According to LC-ωPBE-D3(BJ)/SMD//B3LYP-D4, the reaction of Si(OH)$_{2}$F–OSiH$_{3}$ (model compound for SiO$_{2}$) with H$_{3}$PO$_{4}$ and the H$_{3}$O⁺ ion that cleaves the Si–O linkage in water (3 further explicit waters, etchant at 1 mol/L, its parts already together, associative path) (remark: this method missed its lab check) has a ΔG(separated reactants → reactant complex) at 25 °C of 22.3 kJ/mol, a first transition-state free energy referenced to the reactants at infinite separation (silicon–oxygen bond formation, 25 °C) of 40.2 kJ/mol, a G(first intermediate, adduct) − G(separated reactants) at 25 °C of 20.1 kJ/mol, a G(INT2, adduct) − G(separated reactants) at 25 °C of 59.7 kJ/mol and a ΔG of the product complex vs. separated reactants (25 °C) of 28.0 kJ/mol.
At the LC-ωPBE-D3(BJ)/SMD//B3LYP-D4 level, the aqueous cleavage of the Ti-N bond of Ti(NH2)3-NHTi(NH2)3 (a cluster model of a nitrogen-rich nitride of Ti) by OH⁻ (3 further explicit waters, etchant at 1 mol/L, hydrolysis) (remark: this method missed its lab check; includes the metal's uptake of water; the metal may hold too few waters; forms with a further bridge, which can be much lower, were left out) shows a ΔG(separated reactants → reactant complex) at 25 °C of -328.6 kJ/mol, a transition-state Gibbs energy with respect to the separated reactants (Ti–N scission, 25 °C) of -300.2 kJ/mol and a ΔG of the product complex vs. separated reactants (25 °C) of -314.9 kJ/mol.
At the r2SCAN-D4/SMD//B3LYP-D4 level, the aqueous cleavage of the In-As bond of In(OH)2(H2O)-AsH2 (a cluster model of InAs) by water (helped by NH3) (3 further explicit waters, etchant at 1 mol/L, a path on which the metal first binds the new group) (remark: this method missed its lab check; includes the metal's uptake of water; the metal may hold too few waters) shows a ΔG(separated reactants → reactant complex) at 25 °C of -20.2 kJ/mol, a first transition-state free energy referenced to the reactants at infinite separation (indium–nitrogen bond formation, 25 °C) of 0.1 kJ/mol, a ΔG for forming the first intermediate, with the bond unbroken and a new non-water ligand on the metal, from the separate reactants at 25 °C of -30.0 kJ/mol, a ΔG(TS2, 3 H transfers) vs. separated reactants at 25 °C of 65.0 kJ/mol, a G$_{rel}$ of intermediate 2 after coordination of a new non-water ligand to the metal and before bond cleavage (25 °C, reference: separated reactants) of 16.3 kJ/mol and a G(TS3, In-N breaking) − ΣG(isolated reactants) at 25 °C of 56.3 kJ/mol.
At the ωB97M-V/C-PCM//B3LYP-D4 level, aqueous-phase scission of the yttrium–oxygen bond in Y(OH)F(H$_{2}$O)-OY(OH)$_{2}$(H$_{2}$O) (a molecular model for Y$_{2}$O$_{3}$) by the HF$_{2}$⁻ ion (3 further explicit waters, etchant at 1 mol/L, a path on which the metal first binds the new group) (remark: this method missed its lab check; includes the metal's uptake of water; the metal may hold too few waters; forms with a further bridge, which can be much lower, were left out) shows a ΔG(separated reactants → reactant complex) at 25 °C of -137.3 kJ/mol, a first transition-state free energy referenced to the reactants at infinite separation (yttrium–fluorine bond formation, 25 °C) of -117.5 kJ/mol, a ΔG for forming the first intermediate, with the bond unbroken and a new non-water ligand on the metal, from the separate reactants at 25 °C of -172.5 kJ/mol, a ΔG(separated reactants → transition state 2) for forming the Y–F bond at 25 °C of -126.1 kJ/mol, a G$_{rel}$ of intermediate 2 after coordination of a new non-water ligand to the metal and before bond cleavage (25 °C, reference: separated reactants) of -194.0 kJ/mol and a ΔG of the product complex vs. separated reactants (25 °C) of -124.0 kJ/mol.
At the PBE0-D3(BJ)/SMD//B3LYP-D4 level, the aqueous cleavage of the Si-C bond of Si(OH)3-CH2SiH3 (a cluster model of SiC or SiCO) by NH2O⁻ (3 further explicit waters, etchant at 1 mol/L, associative path) (remark: this method missed its lab check) shows a ΔG(separated reactants → reactant complex) at 25 °C of -27.6 kJ/mol, a first transition-state free energy referenced to the reactants at infinite separation (silicon–oxygen bond formation, 25 °C) of 23.2 kJ/mol, a Gibbs free energy of the intermediate (adduct) relative to the separated reactants at 25 °C of 17.8 kJ/mol, a Gibbs free energy of TS2 (Si–C bond cleavage with H transfer) relative to the separated reactants at 25 °C of 105.6 kJ/mol and a ΔG of the product complex vs. separated reactants (25 °C) of -79.8 kJ/mol.
At the LC-ωPBE-D3(BJ)/SMD//B3LYP-D4 level, the reaction of the F⁻ anion with B(OH)$_{2}$–OB(OH)$_{2}$ (model compound for B$_{2}$O$_{3}$) that cleaves the B–O linkage in water (3 further explicit waters, etchant at 1 mol/L, associative path) (remark: this method missed its lab check) shows a ΔG(separated reactants → reactant complex) at 25 °C of 17.7 kJ/mol, a first transition-state free energy referenced to the reactants at infinite separation (boron–fluorine bond formation, 25 °C) of 38.2 kJ/mol, a Gibbs free energy of the intermediate (adduct) relative to the separated reactants at 25 °C of 11.2 kJ/mol, a relative free energy of TS2 at 25 °C (B-O cleavage, separated reactants taken as zero) of 77.6 kJ/mol and a ΔG of the product complex vs. separated reactants (25 °C) of 9.5 kJ/mol.
According to ωB97M-V/C-PCM//B3LYP-D4, the aqueous cleavage of the Si-O bond of Si(OSiH3)2(OCH3)-OSiH3 (a cluster model of SiO2) by HF with H3O⁺ (3 further explicit waters, etchant at 1 mol/L, its parts already together, associative path) (remark: this method missed its lab check) has a ΔG(separated reactants → reactant complex) at 25 °C of 21.3 kJ/mol, a Gibbs activation energy ΔG‡ of TS1 measured from the separate reactants (3 H transfers with formation of the Si-F bond, 25 °C) of 61.5 kJ/mol, a G(first intermediate, adduct) − G(separated reactants) at 25 °C of 30.4 kJ/mol, a ΔG(TS2, 2 H transfers) vs. separated reactants at 25 °C of 54.6 kJ/mol, a G(INT2, adduct) − G(separated reactants) at 25 °C of 43.2 kJ/mol and a G(TS3, Si-O breaking) − ΣG(isolated reactants) at 25 °C of 41.3 kJ/mol.
According to LC-ωPBE-D3(BJ)/SMD//B3LYP-D4, aqueous-phase Si–C scission by HF in the Si(OH)$_{3}$-CH(SiH$_{3}$)$_{2}$ cluster model of SiC or SiCO (3 further explicit waters, etchant at 1 mol/L, associative path) (remark: this method missed its lab check) has a ΔG(separated reactants → reactant complex) at 25 °C of 18.0 kJ/mol, a first transition-state free energy referenced to the reactants at infinite separation (silicon–fluorine bond formation, 25 °C) of 60.7 kJ/mol, a Gibbs free energy of the intermediate (adduct) relative to the separated reactants at 25 °C of 54.4 kJ/mol, a G$_{rel}$ of TS2 (Si–C scission + 2 H transfers, 25 °C, zero at isolated reactants) of 147.7 kJ/mol and a ΔG of the product complex vs. separated reactants (25 °C) of -71.1 kJ/mol.
At the r2SCAN-D4/SMD//B3LYP-D4 level, the aqueous cleavage of the Si-O bond of Si(OH)3-OPO(OH)2 (a cluster model of phosphosilicate glass) by water (helped by H3PO4) (3 further explicit waters, etchant at 1 mol/L, associative path) (remark: this method missed its lab check) shows a ΔG(separated reactants → reactant complex) at 25 °C of -25.8 kJ/mol, a first transition-state free energy referenced to the reactants at infinite separation (silicon–oxygen bond formation, 25 °C) of 25.6 kJ/mol, a G(first intermediate, adduct) − G(separated reactants) at 25 °C of 10.9 kJ/mol, a G(INT2, adduct) − G(separated reactants) at 25 °C of 17.3 kJ/mol, a G(TS3, Si-O breaking) − ΣG(isolated reactants) at 25 °C of 21.5 kJ/mol and a ΔG of the product complex vs. separated reactants (25 °C) of -13.5 kJ/mol.
According to r2SCAN-D4/SMD//B3LYP-D4, the oxidation of the Si–Si bond in the silicon cluster model SiH(OH)$_{2}$-SiH$_{3}$ by HO$_{2}$⁻ in aqueous solution (3 further explicit waters, etchant at 1 mol/L, multistep oxidation) (remark: this method missed its lab check) has a ΔG(separated reactants → reactant complex) at 25 °C of -21.7 kJ/mol, a first transition-state free energy referenced to the reactants at infinite separation (silicon–oxygen bond formation, 25 °C) of 7.4 kJ/mol, a Gibbs free energy of the intermediate (adduct) relative to the separated reactants at 25 °C of -9.8 kJ/mol, a Gibbs energy at 25 °C of the second activated complex (formation of Si–O, scission of Si–Si and O–O, transfer of hydrogen) taking the separated reactants as zero of -17.3 kJ/mol and a ΔG of the product complex vs. separated reactants (25 °C) of -552.5 kJ/mol.
At the r2SCAN-D4/SMD//B3LYP-D4 level, the aqueous cleavage of the Si-N bond of Si(NH2)2F-NHSiH3 (a cluster model of silicon nitride) by H2PO4⁻ (3 further explicit waters, etchant at 1 mol/L, associative path) (remark: this method missed its lab check) shows a ΔG(separated reactants → reactant complex) at 25 °C of 9.8 kJ/mol, a Gibbs free energy difference ΔG at 25 °C of transition state 1 (Si-O formation accompanied by H transfer) with respect to the sum of the isolated reactants of 20.9 kJ/mol, a G(first intermediate, adduct) − G(separated reactants) at 25 °C of -37.3 kJ/mol, a Gibbs energy ΔG of transition state 2 (transfer of hydrogen) relative to the infinitely separated reactants at 25 °C of -14.6 kJ/mol and a G(INT2, adduct) − G(separated reactants) at 25 °C of -19.2 kJ/mol.
According to ωB97M-V/C-PCM//B3LYP-D4, In(OH)$_{2}$(H$_{2}$O)–PH$_{2}$ + H2O (aqueous In–P cleavage, InP cluster model) (3 further explicit waters, in pure water, hydrolysis) (remark: this method missed its lab check; includes the metal's uptake of water; the metal may hold too few waters) has a ΔG(separated reactants → reactant complex) at 25 °C of -9.6 kJ/mol, a ΔG‡ of the first step (H transfer) measured from the separated reactants at 25 °C of 81.1 kJ/mol, a free-energy change at 25 °C from the separated reactants to the intermediate with the bond unbroken and no new group besides water on the metal of 20.6 kJ/mol and a ΔG of the product complex vs. separated reactants (25 °C) of 27.6 kJ/mol.
At the ωB97M-V/SMD//B3LYP-D4 level, the acidic hydrolysis of the SiC or SiCO cluster model Si(OH)$_{3}$-CH$_{2}$SiH$_{3}$ at its Si–C bond by H$_{3}$O⁺ in the aqueous phase (1 further explicit water, etchant at 1 mol/L, dissociative path) (remark: this method missed its lab check; with so few waters the separated reactants lie too high, so the etchant seems too reactive) shows a ΔG(separated reactants → reactant complex) at 25 °C of 23.1 kJ/mol, a ΔG‡ of the first step (H transfer) measured from the separated reactants at 25 °C of 152.0 kJ/mol, a Gibbs free energy of the first intermediate (bond intact) relative to the separated reactants at 25 °C of 122.4 kJ/mol, a relative Gibbs free energy of intermediate 2 at 25 °C (bond broken and not replaced, separated reactants = 0) of 101.2 kJ/mol and a ΔG of the product complex vs. separated reactants (25 °C) of -32.9 kJ/mol.
According to LC-ωPBE-D3(BJ)/SMD//B3LYP-D4, the aqueous oxidation of the Ge-H bond of Ge(SiH3)2F-H (a cluster model of SiGe) by H2O2 (3 further explicit waters, etchant at 1 mol/L, multistep oxidation) (remark: this method missed its lab check) has a ΔG(separated reactants → reactant complex) at 25 °C of 23.6 kJ/mol, a Gibbs activation energy ΔG‡ of TS1 measured from the separate reactants (2 H transfers with formation of the Ge-O bond, 25 °C) of 66.5 kJ/mol, a Gibbs free energy of the intermediate (adduct) relative to the separated reactants at 25 °C of 64.0 kJ/mol, a Gibbs energy of the second transition state relative to the separated reactants (Ge-O forms, H-O forms, Ge-H breaks and O-O breaks, 25 °C) of 162.2 kJ/mol and a ΔG of the product complex vs. separated reactants (25 °C) of -354.5 kJ/mol.
At the ωB97M-V/SMD//B3LYP-D4 level, the Ge(GeH$_{3}$)$_{3}$-GeH$_{3}$ + CH3COOOH reaction (aqueous Ge-Ge oxidation, cluster model of Ge) (3 further explicit waters, etchant at 1 mol/L, one-step oxidation) (remark: this method missed its lab check) shows a ΔG(separated reactants → reactant complex) at 25 °C of 24.2 kJ/mol and a ΔG of the product complex vs. separated reactants (25 °C) of -320.9 kJ/mol.
According to LC-ωPBE-D3(BJ)/SMD//B3LYP-D4, the cleavage of the Ga–As bond by H$_{2}$SO$_{4}$ in water for the Ga(OH)$_{2}$(H$_{2}$O)-AsH$_{2}$ cluster model of GaAs (3 further explicit waters, etchant at 1 mol/L, its parts already together, a path on which the metal first binds the new group) (remark: this method missed its lab check; includes the metal's uptake of water; the metal may hold too few waters) has a ΔG(separated reactants → reactant complex) at 25 °C of -37.1 kJ/mol, a ΔG‡ of the first step (H transfer) measured from the separated reactants at 25 °C of 7.5 kJ/mol, a Gibbs energy of the first intermediate relative to the separated reactants (with the bond whole and no new group other than water on the metal, 25 °C) of -18.8 kJ/mol, a ΔG(separated reactants → transition state 2) for forming the Ga–O bond at 25 °C of -13.9 kJ/mol, a G$_{rel}$ of intermediate 2 after coordination of a new non-water ligand to the metal and before bond cleavage (25 °C, reference: separated reactants) of -40.4 kJ/mol and a G(TS3, Ga-As breaking) − ΣG(isolated reactants) at 25 °C of -25.9 kJ/mol.
According to ωB97M-V/C-PCM//B3LYP-D4, the aqueous cleavage of the Ge-Ge bond of Ge(SiH3)2(OH)-GeH3 (a cluster model of SiGe) by F⁻ (3 further explicit waters, etchant at 1 mol/L, direct path with no adduct) (remark: this method missed its lab check) has a ΔG(separated reactants → reactant complex) at 25 °C of 28.3 kJ/mol, a free energy at 25 °C of the bond-cleaved intermediate with a new group on the centre, relative to the isolated reactants of 96.6 kJ/mol, a Gibbs energy ΔG of transition state 2 (transfer of hydrogen) relative to the infinitely separated reactants at 25 °C of 119.3 kJ/mol and a ΔG of the product complex vs. separated reactants (25 °C) of 41.0 kJ/mol.
At the ωB97M-V/C-PCM//B3LYP-D4 level, the cleavage of the P–O bond in PH(O)(OCH$_{2}$CH$_{3}$)-OCH$_{2}$CH$_{3}$ by aqueous OH⁻ (3 further explicit waters, etchant at 1 mol/L, associative path) (remark: this method missed its lab check) shows a ΔG(separated reactants → reactant complex) at 25 °C of 36.3 kJ/mol, a first transition-state free energy referenced to the reactants at infinite separation (phosphorus–oxygen bond formation, 25 °C) of 66.1 kJ/mol, a Gibbs free energy of the intermediate (adduct) relative to the separated reactants at 25 °C of 41.5 kJ/mol, a ΔG‡ of TS2 (P–O scission with 2 H transfers, 25 °C) measured from the separated reactants of 50.4 kJ/mol and a ΔG of the product complex vs. separated reactants (25 °C) of -68.4 kJ/mol.
At the ωB97M-V/C-PCM//B3LYP-D4 level, the aqueous cleavage of the Si-O bond of SiF2-O in the ring SiF2O(SiH2O)2 (a cluster model of strained SiO2) by F⁻ (3 further explicit waters, etchant at 1 mol/L, associative path) (remark: this method missed its lab check) shows a ΔG(separated reactants → reactant complex) at 25 °C of 16.7 kJ/mol, a G(first intermediate, adduct) − G(separated reactants) at 25 °C of -6.1 kJ/mol, a ΔG(separated reactants → transition state 2) for forming the Si–O bond at 25 °C of 3.0 kJ/mol, a G(INT2, adduct) − G(separated reactants) at 25 °C of -11.8 kJ/mol, a relative Gibbs energy of transition state 3 (Si-O cleavage and 3 H transfers, separated reactants = 0, 25 °C) of 30.3 kJ/mol and a ΔG of the product complex vs. separated reactants (25 °C) of -33.2 kJ/mol.
According to LC-ωPBE-D3(BJ)/SMD//B3LYP-D4, peracetic acid-mediated oxidation of the Si–H bond of SiH(GeH$_{3}$)$_{2}$-H (a molecular model of SiGe) in water (3 further explicit waters, etchant at 1 mol/L, one-step oxidation) (remark: this method missed its lab check) has a ΔG(separated reactants → reactant complex) at 25 °C of 20.9 kJ/mol, a ΔG(separated reactants → TS) at 25 °C with Si–O/H–O forming, Si–H/O–O breaking and 2 H transferring of 163.9 kJ/mol and a ΔG of the product complex vs. separated reactants (25 °C) of -390.5 kJ/mol.
At the r2SCAN-D4/SMD//B3LYP-D4 level, the aqueous cleavage of the Ti-N bond of Ti(OH)3-NHTi(OH)3 (a cluster model of the oxidised surface of a nitride of Ti) by oxalic acid (3 further explicit waters, etchant at 1 mol/L, a path on which the metal first binds the new group) (remark: this method missed its lab check; includes the metal's uptake of water; the metal may hold too few waters; forms with a further bridge, which can be much lower, were left out) shows a ΔG(separated reactants → reactant complex) at 25 °C of -14.7 kJ/mol, a Gibbs free energy difference ΔG at 25 °C of transition state 1 (Ti-O formation accompanied by H transfer) with respect to the sum of the isolated reactants of -5.9 kJ/mol, a ΔG for forming the first intermediate, with the bond unbroken and a new non-water ligand on the metal, from the separate reactants at 25 °C of -35.5 kJ/mol, a ΔG(separated reactants → transition state 2) for forming the Ti–O bond at 25 °C of -26.8 kJ/mol, a G$_{rel}$ of intermediate 2 after coordination of a new non-water ligand to the metal and before bond cleavage (25 °C, reference: separated reactants) of -99.6 kJ/mol and a ΔG of the product complex vs. separated reactants (25 °C) of -143.1 kJ/mol.
According to ωB97M-V/SMD//B3LYP-D4, the aqueous cleavage of the Si-O bond of Si(OH)3-OSiH3 (a cluster model of SiO2) by acid hydrolysis with H3O⁺ (3 further explicit waters, etchant at 1 mol/L, associative path) (remark: this method missed its lab check; probably too high, as the hydronium must stay beside the bond) has a ΔG(separated reactants → reactant complex) at 25 °C of 27.3 kJ/mol, a Gibbs free energy difference ΔG at 25 °C of transition state 1 (Si-O formation accompanied by H transfer) with respect to the sum of the isolated reactants of 83.7 kJ/mol, a Gibbs free energy of the intermediate (adduct) relative to the separated reactants at 25 °C of 81.9 kJ/mol, a Gibbs energy of the Si–O cleavage/H-transfer transition state TS2 at 25 °C relative to the reactants at infinite separation of 85.4 kJ/mol and a ΔG of the product complex vs. separated reactants (25 °C) of 48.1 kJ/mol.
At the DLPNO-CCSD(T)/CBS//B3LYP-D4 plus ωB97M-V/SMD solvation level, the aqueous oxidation of the Si-P bond of SiH2(OH)-PH2 (a cluster model of phosphorus-doped silicon) by HO2⁻ (3 further explicit waters, etchant at 1 mol/L, multistep oxidation) (remark: this method missed its lab check) shows a ΔG(separated reactants → reactant complex) at 25 °C of -16.6 kJ/mol, a first transition-state free energy referenced to the reactants at infinite separation (silicon–oxygen bond formation, 25 °C) of 23.5 kJ/mol, a Gibbs free energy of the intermediate (adduct) relative to the separated reactants at 25 °C of -4.2 kJ/mol, a Gibbs energy at 25 °C of the 2nd TS (forming bond P–O, breaking bonds Si–P and O–O, one hydrogen transfer) minus that of the separated reactants of 15.5 kJ/mol and a ΔG of the product complex vs. separated reactants (25 °C) of -422.0 kJ/mol.
According to ωB97M-V/C-PCM//B3LYP-D4, the splitting of the Si-H bond of the SiGe model compound Si(GeH$_{3}$)$_{2}$(SiH$_{3}$)-H by the F⁻ anion in water (3 further explicit waters, etchant at 1 mol/L, associative path) (remark: this method missed its lab check) has a ΔG(separated reactants → reactant complex) at 25 °C of 46.7 kJ/mol, a first transition-state free energy referenced to the reactants at infinite separation (silicon–fluorine bond formation, 25 °C) of 48.0 kJ/mol, a Gibbs free energy of the intermediate (adduct) relative to the separated reactants at 25 °C of 41.7 kJ/mol, a ΔG(TS2, Si–H cleavage + H transfer) vs. separated reactants at 25 °C of 128.6 kJ/mol and a ΔG of the product complex vs. separated reactants (25 °C) of -18.6 kJ/mol.